Relaxed structures from a DFT study of these cases:
- an N vacancy with added H near the interface of Si3N4 on the polar faces of Al0.25Ga0.75N
- an N vacancy near the interface of Si3N4 on the polar faces of Al0.25Ga0.75N

They can include metastable forms and reference structures, such as a clean host or a free molecule. Learned potentials proposed many of the starting structures, and made any amorphous part.

A periodic cell (Al20Ga55H22N145Si50, charge -1, net moment 1 μB), relaxed in r2SCAN:
292
Lattice="11.4786 0 0 -0.4415 11.4701 0 -0.3003 -0.2072 23.7841" pbc="T T T"
H 7.253 10.327 0.004
N 10.195 1.191 0.465
N 0.042 6.628 0.528
N 9.171 4.406 0.667
N 6.979 1.98 0.768
N 3.826 2.711 0.825
N 0.746 3.513 0.829
N 6.085 5.025 0.761
N 2.112 8.896 0.835
N 10.551 9.679 0.815
N 4.303 11.07 0.759
N 1.628 0.413 0.936
N 3.093 5.801 0.933
N 8.294 7.371 0.905
N 5.23 8.037 0.901
N 7.457 10.421 0.989
Ga 8.733 2.49 1.245
Ga 10.133 7.853 1.327
Al 9.238 10.969 1.308
Ga 6.53 0.28 1.422
Ga 3.352 0.888 1.43
Al 0.393 1.673 1.352
Ga 5.681 3.185 1.396
Ga 10.945 4.867 1.397
Ga 7.834 5.571 1.44
Al 4.752 6.265 1.445
Ga 1.783 7.045 1.375
Al 0.826 10.186 1.411
Ga 2.57 4.094 1.454
Ga 6.976 8.632 1.534
Ga 3.888 9.328 1.489
N 9.21 10.938 3.226
N 0.342 1.754 3.269
N 8.769 2.519 3.256
N 10.95 4.844 3.309
N 10.085 7.842 3.287
N 0.843 10.075 3.321
N 6.508 0.209 3.366
N 3.473 0.954 3.377
N 5.642 3.321 3.351
N 2.556 4.058 3.403
N 7.807 5.549 3.363
N 4.802 6.328 3.367
N 1.719 7.112 3.369
N 6.926 8.616 3.442
N 3.874 9.321 3.414
Ga 1.665 0.444 3.922
Ga 10.077 1.244 3.94
Ga 6.98 2.017 3.935
Al 3.019 5.83 3.93
Ga 10.526 9.649 3.93
Ga 3.883 2.754 3.986
Ga 0.783 3.518 3.972
Ga 9.187 4.288 3.955
Al 6.068 5.056 3.967
Ga -0.052 6.608 3.991
Ga 8.314 7.346 3.973
Al 5.194 8.08 4.006
Al 2.114 8.855 3.998
Ga 7.44 10.438 3.966
Ga 4.325 11.145 4.03
N 1.667 0.46 5.899
N 10.075 1.229 5.898
N 6.962 1.962 5.907
N 3.868 2.752 5.931
N 0.746 3.551 5.932
N 9.235 4.307 5.909
N 6.076 5.044 5.851
N 2.965 5.849 5.857
N -0.056 6.563 5.944
N 8.307 7.364 5.911
N 5.158 8.134 5.884
N 2.132 8.853 5.904
N 10.511 9.653 5.885
N 7.398 10.464 5.92
N 4.343 11.132 5.983
Al 6.52 0.219 6.53
Ga 8.74 2.504 6.512
Ga 5.642 3.261 6.534
Ga 2.541 4.052 6.527
Al 10.96 4.817 6.542
Ga 7.846 5.556 6.488
Ga 4.746 6.322 6.509
Al 1.684 7.099 6.51
Ga 10.087 7.875 6.536
Ga 6.945 8.652 6.49
Al 3.861 9.371 6.519
Ga 3.425 0.965 6.566
Ga 0.359 1.742 6.567
Ga 0.798 10.148 6.566
Ga 9.19 10.918 6.551
N 6.502 0.228 8.435
N 10.968 4.823 8.449
N 7.786 5.545 8.42
N 1.672 7.102 8.41
N 6.895 8.642 8.43
N 3.879 9.339 8.409
N 3.385 1.003 8.533
N 0.389 1.712 8.546
N 8.732 2.512 8.459
N 5.595 3.287 8.495
N 2.579 4.009 8.491
N 4.789 6.319 8.469
N 10.061 7.918 8.478
N 9.187 10.917 8.511
N 0.8 10.194 8.551
Ga 9.173 4.324 9.028
Al 6.069 5.037 9.043
Ga 8.261 7.362 8.977
Al 5.177 8.096 9.011
Ga 10.058 1.243 9.117
Ga 6.956 2.009 9.09
Al 3.864 2.758 9.103
Ga 0.808 3.532 9.146
Ga 2.983 5.818 9.086
Ga -0.099 6.645 9.106
Ga 2.117 8.865 9.123
Ga 7.395 10.418 9.072
Ga 4.277 11.141 9.063
Al 1.681 0.458 9.183
Ga 10.512 9.675 9.234
N 6.081 5.002 10.94
N 8.223 7.373 10.856
N 5.14 8.092 10.893
N 3.869 2.763 11.005
N 9.176 4.337 10.957
N 2.924 5.841 11.03
N 7.395 10.427 11.034
N 4.234 11.06 11.01
N 1.652 0.46 11.118
N 10.039 1.317 11.064
N 7.022 1.998 11.069
N -0.108 6.732 11.063
N 2.15 8.816 11.096
N 0.783 3.52 11.156
N 10.501 9.743 11.289
Ga 10.941 4.916 11.544
Ga 4.741 6.281 11.549
Ga 6.905 8.613 11.512
Ga 6.44 0.182 11.579
Al 8.768 2.61 11.587
Ga 5.639 3.233 11.618
Ga 7.817 5.625 11.552
Al 3.896 9.283 11.605
Ga 3.448 0.974 11.717
Al 0.319 1.725 11.665
Al 1.653 7.083 11.692
Ga 2.579 4.063 11.784
Ga 9.856 7.951 11.821
Ga 9.092 11.047 11.757
Ga 0.901 10.11 11.876
H 0.198 1.54 13.246
H 3.746 1.137 13.301
N 6.089 0.026 13.416
N 8.953 3.009 13.398
N 4.99 6.115 13.45
N 6.883 8.335 13.404
N 10.822 5.295 13.49
N 8.097 5.835 13.469
N 1.65 7.038 13.591
N 4.087 8.729 13.565
N 5.577 3.151 13.712
N 2.966 4.241 13.657
N 9.017 0.038 13.795
Si 8.381 7.545 13.784
N 1.575 9.779 13.826
H 6.554 3.392 13.916
H -0.019 4.576 13.893
H 10.832 8.001 13.908
H 4.333 9.664 13.935
Si 9.156 4.641 13.952
Si 5.473 7.621 14.039
Si 4.562 4.652 14.2
Si 0.09 6.789 14.242
H 0.441 2.673 14.266
Si 2.478 8.348 14.326
H 9.319 11.013 14.336
Si 5.585 1.356 14.434
Si 6.958 11.217 14.47
Si 8.836 1.761 14.558
N 0.559 3.403 14.986
N 7.255 1.415 15.131
Si 2.195 3.875 15.12
Si 0.926 10.59 15.107
N 1.547 0.798 15.36
N 10.697 10.636 15.517
N 9.225 4.355 15.615
N 8.593 7.945 15.56
N 3.396 2.721 15.709
N 5.748 7.652 15.748
N 4.671 0.448 15.773
N 10.104 1.841 15.756
N 6.62 10.19 15.765
N 4.736 4.824 15.932
N -0.286 6.73 15.933
Si 10.628 3.459 16.02
N 2.867 8.042 16.023
Si -0.089 0.803 16.11
Si 3.04 1.162 16.145
H 9.095 5.136 16.245
Si 7.117 8.6 16.224
N 1.984 5.221 16.263
Si 9.861 7.579 16.694
Si 4.568 3.334 16.832
Si 4.438 7.925 16.762
N 1.325 10.022 16.751
Si 5.301 10.858 16.771
H 6.449 2.054 16.907
Si 3.487 5.387 17.048
Si 0.549 5.688 17.065
Si -0.332 10.198 17.143
Si 2.551 9.155 17.45
N 4.294 9.569 17.4
N -0.382 4.168 17.481
N 5.729 2.357 17.57
H 6.834 6.029 17.657
N -0.128 0.316 17.837
N 2.602 1.352 17.786
N 10.347 8.899 17.768
N 9.415 6.438 17.896
N 6.89 0.118 18.017
N 4.106 6.687 17.95
N 7.149 8.757 17.958
N 3.531 3.998 18.051
H 2.043 0.62 18.197
H 8.757 2.117 18.474
N 0.64 6.711 18.472
Si 7.95 5.984 18.614
Si 7.412 10.35 18.706
Si 2.695 2.733 18.788
Si 10.07 3.86 18.913
Si 5.95 1.272 19
N 9.641 2.184 18.972
N 8.37 4.423 19.176
Si 10.578 6.496 19.207
N 2.135 8.833 19.182
Si 10.385 0.675 19.263
N 9.013 10.654 19.335
Si 6.533 8.12 19.534
Si 10.14 9.279 19.471
Si 4.305 6.27 19.675
N 5.006 -0.061 19.795
N 1.317 3.027 19.811
Si 1.632 7.258 19.813
N 10.931 4.963 19.927
N 3.828 2.299 19.975
N 5.448 4.895 20.013
N 2.599 5.856 20.138
N 7.522 6.853 20.067
N 9.92 7.757 20.149
N 4.928 7.921 20.106
N 6.666 9.745 20.139
N 6.422 2.475 20.22
Si 7.125 4.05 20.284
N 2.164 0.312 20.351
N -0.002 9.878 20.427
Si 1.743 10.056 20.419
Si 1.135 4.646 20.469
Si 3.797 0.736 20.64
Si 4.915 3.362 20.608
Si 4.809 9.733 20.636
Si 1.144 1.589 20.894
H -0.367 10.691 20.942
N 11.009 0.929 20.968
Si 8.713 7.361 21.304
N 0.726 7.364 21.42
H 0.184 8.227 21.375
N 3.164 9.872 21.508
Si 7.283 10.086 21.749
N 8.387 0.271 21.988
N 7.357 4.324 22.022
N 8.223 8.736 22.148
N 0.78 4.82 22.177
N 9.558 6.022 22.2
N 5.553 10.146 22.236
H 7.583 0.819 22.316
N 4.088 0.936 22.319
N 4.52 3.64 22.26
Si 9.832 1.236 22.373
N 1.678 2.291 22.38
N 10.115 3.025 22.364
H 5.477 6.134 22.382
Si -0.153 6.237 22.502
Si 8.965 4.397 22.682
Si 5.771 4.747 22.794
Si 4.068 10.821 22.798
Si 3.43 2.406 22.89
Si 0.373 3.337 22.89
H 1.882 8.667 23.598
H 10.203 9.453 23.574
H 7.938 7.318 23.677
H 4.957 7.885 23.664

A periodic cell (Al20Ga55H22N145Si50), relaxed in r2SCAN:
292
Lattice="11.4786 0 0 -0.4415 11.4701 0 -0.3003 -0.2072 23.7841" pbc="T T T"
H 7.283 10.314 0.01
N 10.198 1.198 0.471
N 0.042 6.63 0.531
N 9.175 4.408 0.672
N 6.993 1.976 0.776
N 3.834 2.712 0.832
N 0.751 3.52 0.832
N 6.094 5.024 0.764
N 2.125 8.895 0.837
N 10.563 9.678 0.816
N 4.307 11.075 0.769
N 1.636 0.413 0.936
N 3.101 5.801 0.935
N 8.306 7.369 0.91
N 5.244 8.039 0.907
N 7.472 10.418 0.997
Ga 8.742 2.496 1.244
Ga 10.141 7.856 1.332
Al 9.251 10.964 1.315
Ga 6.54 0.273 1.422
Ga 3.359 0.889 1.435
Al 0.406 1.675 1.354
Ga 5.691 3.184 1.396
Ga 10.952 4.87 1.397
Ga 7.839 5.571 1.445
Al 4.762 6.265 1.448
Ga 1.792 7.045 1.373
Al 0.839 10.185 1.413
Ga 2.58 4.095 1.457
Ga 6.989 8.629 1.541
Ga 3.901 9.326 1.494
N 9.228 10.929 3.231
N 0.358 1.747 3.271
N 8.792 2.508 3.251
N 10.964 4.84 3.308
N 10.103 7.836 3.289
N 0.858 10.07 3.322
N 6.529 0.198 3.368
N 3.488 0.946 3.381
N 5.662 3.313 3.351
N 2.574 4.051 3.403
N 7.827 5.541 3.365
N 4.822 6.322 3.368
N 1.733 7.106 3.368
N 6.949 8.607 3.448
N 3.894 9.313 3.418
Ga 1.682 0.434 3.928
Ga 10.097 1.231 3.948
Ga 6.998 2.006 3.932
Al 3.039 5.824 3.928
Ga 10.546 9.64 3.939
Ga 3.902 2.746 3.985
Ga 0.802 3.511 3.969
Ga 9.203 4.28 3.955
Al 6.088 5.05 3.971
Ga -0.035 6.602 3.996
Ga 8.334 7.337 3.982
Al 5.216 8.072 4.013
Al 2.132 8.849 4.002
Ga 7.458 10.427 3.976
Ga 4.344 11.136 4.033
N 1.688 0.441 5.902
N 10.095 1.209 5.902
N 6.988 1.947 5.899
N 3.894 2.737 5.926
N 0.77 3.533 5.924
N 9.254 4.29 5.903
N 6.106 5.033 5.853
N 2.992 5.837 5.85
N -0.035 6.548 5.943
N 8.338 7.351 5.914
N 5.189 8.123 5.89
N 2.155 8.844 5.904
N 10.532 9.636 5.89
N 7.427 10.447 5.928
N 4.368 11.12 5.983
Al 6.547 0.203 6.532
Ga 8.762 2.488 6.516
Ga 5.669 3.25 6.53
Ga 2.569 4.041 6.519
Al 10.983 4.798 6.538
Ga 7.873 5.55 6.503
Ga 4.773 6.311 6.513
Al 1.711 7.085 6.508
Ga 6.978 8.631 6.513
Al 3.887 9.355 6.524
Ga 3.449 0.95 6.564
Ga 0.381 1.724 6.564
Ga 10.114 7.859 6.558
Ga 0.817 10.128 6.58
Ga 9.216 10.896 6.57
N 6.531 0.207 8.435
N 10.994 4.784 8.434
N 7.825 5.54 8.431
N 1.714 7.084 8.394
N 3.91 9.32 8.411
N 3.411 0.983 8.526
N 0.413 1.681 8.536
N 8.758 2.485 8.456
N 5.63 3.271 8.486
N 2.614 3.991 8.476
N 4.826 6.304 8.465
N 10.106 7.89 8.493
N 6.942 8.616 8.45
N 9.222 10.886 8.532
N 0.817 10.166 8.564
Ga 9.196 4.301 9.028
Al 6.105 5.024 9.044
Al 5.215 8.08 9.02
Ga 10.083 1.22 9.123
Ga 6.98 1.988 9.089
Al 3.898 2.739 9.091
Ga 0.845 3.5 9.116
Ga 3.018 5.805 9.079
Ga -0.049 6.606 9.118
Ga 8.323 7.35 9.06
Ga 2.145 8.84 9.128
Ga 7.422 10.396 9.088
Ga 4.304 11.12 9.062
Al 1.708 0.431 9.181
Ga 10.536 9.627 9.284
N 6.12 4.987 10.938
N 8.325 7.385 10.942
N 5.178 8.083 10.898
N 3.909 2.741 10.99
N 9.196 4.306 10.951
N 2.987 5.819 11.017
N 0.009 6.606 11.024
N 7.416 10.418 11.046
N 4.254 11.043 11.006
N 1.684 0.434 11.113
N 10.061 1.305 11.075
N 7.037 1.976 11.063
N 0.848 3.446 11.123
N 2.172 8.796 11.097
N 10.537 9.758 11.353
Ga 11.012 4.814 11.463
Ga 7.852 5.641 11.548
Ga 4.788 6.272 11.544
Ga 6.959 8.591 11.535
Ga 6.453 0.165 11.582
Al 8.774 2.592 11.585
Ga 5.669 3.224 11.613
Al 3.918 9.263 11.603
Ga 3.474 0.96 11.707
Al 0.353 1.685 11.651
Ga 2.625 4.045 11.744
Al 1.698 7.042 11.688
Ga 9.101 11.039 11.771
Ga 0.943 10.097 11.892
Ga 10.015 8.087 12.244
H 10.104 6.028 12.835
H 0.22 1.559 13.245
H 3.726 1.133 13.293
N 6.076 0.03 13.418
N 8.877 2.991 13.404
N 10.631 5.344 13.374
N 6.802 8.385 13.433
N 7.992 5.847 13.497
N 4.976 6.126 13.451
N 2.978 4.24 13.624
N 1.667 7.039 13.596
N 4.046 8.747 13.574
N 5.572 3.147 13.723
N 8.999 0.032 13.81
Si 8.274 7.579 13.836
N 1.548 9.806 13.845
H 6.551 3.38 13.93
Si 9.042 4.624 13.947
H 4.307 9.68 13.937
H 0.247 4.297 14.111
Si -0.002 7.004 14.059
Si 5.414 7.639 14.052
H 0.415 2.683 14.186
Si 4.569 4.662 14.189
Si 2.448 8.36 14.334
Si 5.579 1.355 14.439
H 9.298 11.006 14.355
Si 6.932 11.194 14.477
Si 8.802 1.743 14.557
N 0.489 3.544 14.785
Si 2.222 3.924 15.087
Si 0.889 10.634 15.11
N 7.236 1.396 15.155
N 1.487 0.858 15.37
N 10.662 10.661 15.536
N 9.149 4.378 15.614
N 8.513 7.958 15.595
N 10.112 1.885 15.73
N 3.332 2.74 15.719
N 4.636 0.473 15.772
N -0.335 6.838 15.826
N 5.69 7.659 15.763
N 6.574 10.196 15.785
N 4.696 4.828 15.929
Si 10.545 3.511 16.003
N 2.818 8.07 16.043
Si -0.132 0.816 16.145
Si 3.001 1.177 16.152
N 1.955 5.25 16.217
H 9.039 5.187 16.215
Si 7.052 8.607 16.252
Si 9.821 7.62 16.671
Si 4.525 3.348 16.839
Si 4.388 7.947 16.776
N 1.305 10.083 16.757
Si 5.266 10.881 16.78
H 6.413 2.078 16.915
Si 3.447 5.406 17.044
Si 0.516 5.787 16.97
Si -0.353 10.216 17.157
N -0.38 4.206 17.424
N 4.257 9.596 17.41
Si 2.518 9.192 17.452
N 5.685 2.372 17.574
H 6.817 6.049 17.65
N 2.585 1.361 17.798
N 10.313 8.924 17.771
N -0.161 0.334 17.858
N 9.405 6.453 17.869
N 6.861 0.136 18.026
N 3.481 4.017 18.049
N 4.064 6.7 17.955
N 7.106 8.77 17.978
H 2.067 0.613 18.231
N 0.622 6.754 18.418
H 8.706 2.155 18.581
Si 7.939 6.006 18.601
Si 7.376 10.364 18.716
Si 2.666 2.745 18.797
Si 10.065 3.889 18.886
Si 5.921 1.286 19.006
N 9.643 2.215 18.968
N 8.361 4.444 19.163
Si 10.568 6.523 19.172
N 2.106 8.857 19.183
Si 10.355 0.69 19.282
N 8.979 10.674 19.35
Si 6.507 8.128 19.547
Si 10.111 9.297 19.476
Si 4.276 6.28 19.675
N 4.982 -0.048 19.805
N 1.285 3.033 19.816
Si 1.606 7.274 19.788
N 10.931 4.991 19.893
N 3.806 2.316 19.984
N 5.425 4.909 20.012
N 2.563 5.866 20.126
N 7.506 6.861 20.063
N 9.901 7.765 20.136
N 4.901 7.927 20.114
N 6.409 2.494 20.215
N 6.64 9.756 20.151
Si 7.112 4.072 20.276
N 2.141 0.323 20.362
N -0.03 9.892 20.436
Si 1.718 10.067 20.432
Si 1.119 4.662 20.459
Si 3.775 0.75 20.649
Si 4.901 3.376 20.611
Si 4.786 9.742 20.645
Si 1.125 1.6 20.907
N 10.986 0.936 20.995
H -0.394 10.701 20.956
Si 8.7 7.367 21.297
N 0.702 7.374 21.405
H 0.157 8.236 21.362
N 3.142 9.882 21.52
Si 7.264 10.092 21.755
N 8.369 0.281 22.005
N 7.352 4.334 22.019
N 8.212 8.742 22.147
N 0.764 4.831 22.169
N 9.55 6.03 22.198
N 5.536 10.149 22.247
N 4.075 0.944 22.327
N 4.515 3.648 22.267
H 7.566 0.818 22.357
Si 9.806 1.256 22.377
N 1.67 2.301 22.389
N 10.108 3.036 22.371
H 5.473 6.143 22.391
Si -0.164 6.247 22.496
Si 8.959 4.407 22.682
Si 5.769 4.754 22.796
Si 4.055 10.828 22.805
Si 3.426 2.415 22.896
Si 0.37 3.352 22.893
H 1.899 8.669 23.6
H 10.213 9.449 23.576
H 7.95 7.315 23.683
H 4.973 7.889 23.67

A periodic cell (Al20Ga55H22N145Si50), relaxed in r2SCAN:
292
Lattice="11.4786 0 0 -0.4415 11.4701 0 -0.3003 -0.2072 23.7841" pbc="T T T"
H 7.258 10.326 0.005
N 10.193 1.197 0.469
N 0.038 6.627 0.539
N 9.174 4.405 0.674
N 6.986 1.979 0.776
N 3.83 2.711 0.828
N 0.748 3.516 0.834
N 6.088 5.026 0.762
N 2.115 8.896 0.835
N 10.554 9.678 0.814
N 4.305 11.072 0.763
N 1.628 0.414 0.939
N 3.093 5.802 0.938
N 8.297 7.37 0.909
N 5.234 8.039 0.902
N 7.461 10.421 0.991
Ga 8.737 2.496 1.236
Ga 10.133 7.855 1.326
Al 9.241 10.967 1.305
Ga 6.531 0.277 1.418
Ga 3.354 0.889 1.427
Al 0.398 1.676 1.354
Ga 5.684 3.187 1.392
Ga 10.949 4.868 1.397
Ga 7.833 5.57 1.44
Al 4.755 6.266 1.443
Ga 1.785 7.046 1.374
Al 0.829 10.186 1.409
Ga 2.574 4.093 1.453
Ga 6.978 8.632 1.531
Ga 3.891 9.329 1.488
N 8.778 2.516 3.248
N 9.213 10.939 3.224
N 0.344 1.755 3.27
N 5.646 3.32 3.349
N 10.952 4.846 3.308
N 10.087 7.843 3.287
N 0.843 10.076 3.32
N 6.512 0.208 3.364
N 3.474 0.954 3.376
N 2.56 4.057 3.402
N 7.812 5.547 3.362
N 4.806 6.329 3.365
N 1.719 7.113 3.368
N 6.931 8.615 3.441
N 3.877 9.322 3.413
Ga 1.668 0.444 3.92
Ga 10.082 1.241 3.941
Ga 6.983 2.015 3.926
Ga 9.191 4.287 3.949
Al 3.022 5.83 3.927
Ga 10.529 9.65 3.928
Ga 3.886 2.753 3.983
Ga 0.788 3.519 3.969
Al 6.07 5.056 3.965
Ga -0.05 6.61 3.991
Ga 8.316 7.344 3.971
Al 5.196 8.08 4.004
Al 2.116 8.856 3.997
Ga 7.441 10.437 3.962
Ga 4.327 11.145 4.027
N 6.078 5.043 5.848
N 1.667 0.46 5.896
N 10.075 1.229 5.896
N 6.967 1.963 5.896
N 3.869 2.752 5.926
N 0.747 3.551 5.926
N 9.236 4.304 5.9
N 2.966 5.85 5.854
N -0.057 6.564 5.941
N 8.31 7.363 5.907
N 5.16 8.133 5.881
N 2.132 8.854 5.902
N 10.51 9.654 5.88
N 7.402 10.464 5.914
N 4.345 11.133 5.978
Al 6.523 0.219 6.525
Ga 8.741 2.504 6.511
Ga 5.644 3.261 6.529
Ga 2.544 4.053 6.524
Al 10.961 4.816 6.538
Ga 7.847 5.555 6.484
Ga 4.747 6.322 6.507
Al 1.685 7.099 6.509
Ga 10.089 7.877 6.536
Ga 6.946 8.652 6.487
Al 3.863 9.371 6.517
Ga 9.19 10.917 6.549
Ga 3.427 0.965 6.562
Ga 0.361 1.743 6.564
Ga 0.799 10.147 6.562
N 6.505 0.228 8.428
N 10.968 4.823 8.443
N 7.79 5.544 8.413
N 1.672 7.102 8.407
N 6.897 8.642 8.424
N 3.88 9.339 8.405
N 3.386 1.001 8.525
N 0.388 1.712 8.537
N 8.734 2.511 8.453
N 5.598 3.284 8.487
N 2.579 4.008 8.484
N 4.791 6.317 8.463
N 10.062 7.919 8.475
N 0.798 10.192 8.543
N 9.188 10.917 8.506
Ga 9.174 4.324 9.028
Al 6.07 5.035 9.04
Ga 8.262 7.361 8.977
Al 5.177 8.095 9.008
Ga 10.059 1.243 9.114
Ga 6.957 2.008 9.089
Al 3.865 2.757 9.1
Ga 0.809 3.533 9.144
Ga 2.984 5.817 9.085
Ga -0.098 6.644 9.106
Ga 2.119 8.865 9.121
Ga 7.395 10.417 9.071
Ga 4.279 11.14 9.061
Al 1.681 0.457 9.177
Ga 10.512 9.675 9.234
N 6.082 4.999 10.936
N 8.222 7.373 10.853
N 5.139 8.091 10.888
N 3.868 2.761 10.999
N 9.176 4.336 10.952
N 2.924 5.84 11.026
N 7.394 10.426 11.029
N 4.235 11.06 11.004
N 1.647 0.456 11.105
N 10.038 1.315 11.058
N 7.022 1.998 11.064
N 0.782 3.519 11.149
N -0.109 6.731 11.059
N 2.147 8.817 11.091
N 10.498 9.743 11.281
Ga 10.94 4.915 11.545
Ga 4.742 6.279 11.549
Ga 6.903 8.611 11.511
Ga 6.438 0.183 11.58
Al 8.768 2.61 11.587
Ga 5.636 3.23 11.618
Ga 7.817 5.625 11.552
Al 3.895 9.283 11.603
Ga 3.441 0.971 11.714
Al 0.319 1.723 11.662
Al 1.653 7.082 11.691
Ga 2.579 4.062 11.784
Ga 9.854 7.95 11.823
Ga 9.089 11.048 11.757
Ga 0.902 10.111 11.874
H 0.198 1.524 13.241
H 3.695 1.116 13.29
N 6.091 0.035 13.416
N 8.956 3.008 13.395
N 4.991 6.114 13.448
N 6.88 8.336 13.401
N 10.824 5.292 13.487
N 8.101 5.836 13.465
N 1.649 7.039 13.587
N 4.083 8.732 13.561
N 5.577 3.147 13.713
N 2.965 4.241 13.656
N 9.023 0.033 13.786
Si 8.377 7.547 13.785
N 1.562 9.779 13.82
H 6.555 3.393 13.913
H -0.018 4.572 13.893
H 10.828 7.993 13.904
H 4.331 9.666 13.932
Si 9.158 4.64 13.952
Si 5.47 7.622 14.039
Si 4.56 4.652 14.202
Si 0.091 6.785 14.243
H 0.442 2.668 14.273
Si 2.474 8.35 14.323
H 9.323 11.011 14.332
Si 5.605 1.361 14.448
Si 6.962 11.213 14.467
Si 8.844 1.761 14.557
N 0.558 3.404 14.986
N 7.267 1.412 15.134
Si 2.194 3.876 15.121
Si 0.92 10.592 15.107
N 1.545 0.799 15.365
N 10.693 10.64 15.524
N 9.225 4.355 15.614
N 8.592 7.944 15.558
N 3.395 2.723 15.71
N 5.746 7.653 15.747
N 4.677 0.455 15.773
N 10.106 1.841 15.759
N 6.622 10.19 15.764
N 4.734 4.824 15.935
N -0.287 6.729 15.934
Si 10.628 3.46 16.022
N 2.865 8.045 16.02
Si -0.088 0.805 16.12
Si 3.041 1.163 16.146
H 9.089 5.134 16.245
Si 7.116 8.599 16.225
N 1.981 5.223 16.262
Si 9.859 7.579 16.695
N 1.321 10.021 16.75
Si 4.565 3.335 16.837
Si 4.435 7.926 16.761
Si 5.302 10.859 16.771
H 6.452 2.061 16.916
Si 3.484 5.388 17.049
Si 0.547 5.689 17.068
Si -0.334 10.197 17.148
Si 2.549 9.156 17.45
N 4.292 9.571 17.399
N -0.383 4.167 17.485
N 5.728 2.36 17.576
H 6.829 6.029 17.662
N -0.128 0.315 17.849
N 2.605 1.351 17.79
N 10.343 8.898 17.771
N 9.412 6.438 17.897
N 6.89 0.118 18.02
N 4.102 6.689 17.951
N 7.147 8.756 17.96
N 3.526 3.999 18.055
H 2.046 0.618 18.199
H 8.758 2.114 18.49
N 0.638 6.712 18.476
Si 7.947 5.983 18.616
Si 7.41 10.349 18.708
Si 2.69 2.733 18.792
Si 10.07 3.86 18.918
Si 5.951 1.271 19.003
N 9.642 2.183 18.989
N 8.369 4.423 19.179
Si 10.574 6.496 19.207
N 2.133 8.835 19.185
Si 10.382 0.67 19.273
N 9.011 10.651 19.345
Si 6.53 8.119 19.535
Si 10.14 9.277 19.474
Si 4.301 6.272 19.676
N 5.003 -0.06 19.799
N 1.311 3.025 19.819
Si 1.629 7.26 19.816
N 10.928 4.964 19.934
N 3.82 2.303 19.985
N 5.446 4.897 20.019
N 2.595 5.857 20.143
N 7.52 6.853 20.07
N 4.925 7.922 20.108
N 6.664 9.745 20.141
N 6.419 2.475 20.225
N 9.92 7.755 20.154
Si 7.123 4.05 20.285
N 2.16 0.313 20.359
N -0.004 9.877 20.433
Si 1.741 10.057 20.422
Si 1.133 4.648 20.47
Si 3.794 0.738 20.643
Si 4.912 3.363 20.611
Si 4.807 9.732 20.637
Si 1.143 1.59 20.904
N 11.004 0.926 20.993
H -0.371 10.684 20.954
Si 8.71 7.362 21.305
N 0.723 7.368 21.432
H 0.181 8.231 21.382
N 3.162 9.872 21.514
Si 7.281 10.083 21.749
N 8.383 0.273 21.994
N 7.358 4.324 22.027
N 0.78 4.824 22.183
N 9.556 6.025 22.209
N 8.223 8.736 22.156
N 5.553 10.145 22.24
H 7.574 0.817 22.318
N 4.087 0.937 22.324
N 4.521 3.642 22.265
Si 9.816 1.251 22.366
N 1.677 2.291 22.391
N 10.114 3.03 22.371
H 5.479 6.141 22.388
Si -0.155 6.239 22.504
Si 8.964 4.401 22.684
Si 5.772 4.75 22.792
Si 4.068 10.821 22.797
Si 3.432 2.408 22.891
Si 0.376 3.343 22.894
H 1.886 8.666 23.598
H 10.2 9.446 23.574
H 7.943 7.318 23.681
H 4.961 7.889 23.665
